Simulation summary

Calculations on Zr4N4BrClI2 (space group Fmm2) with DFT (LDA) (remark: doubtful: it includes the strain energy of another functional's geometry) yield an energy of mixing from Zr2N2BrI and Zr2N2ClI in the Pmm2 structure of 0.219 meV/atom.